Task: estimate the DFT (r2SCAN) result for Ag4TeSe3S4 (space group P1, No. 1) (element: S).
Answer: mean screening shift of S 2p3/2 0.25 eV